Simulation summary

ordered Ga0.2Al0.8 (R-3m) / DFT (r2SCAN) / electronic density of states at the Fermi level N(EF) 0.40 per eV per atom